Computed values

Q: What does r²SCAN give for a (100)-oriented tetragonal SrPdZnSn2 surface (P4/nmm, #129) (film 6.8 angstroms in thickness)?
A: The surface energy per unit area is 0.85 J/m^2.

Task: estimate the SevenNet-0 (machine-learned potential) result for the (100) surface of YAgS2 (P2/m) (13.0 Å film).
Answer: surface energy per unit area 0.28 J/m^2

Q: What does r2SCAN+D3(BJ) give for a (100)-oriented tetragonal MgCu2GeSe4 surface (I-42m, #121) (film 14.3 angstroms in thickness)?
A: The surface energy per unit area is 0.99 J/m^2.

Q: What does MS1 give for the (100) surface of La2Ni2Zn (Immm) (8.6 Å film) (remark: doubtful: it includes the strain energy of another functional's geometry)?
A: The surface energy per unit area is 1.03 J/m^2.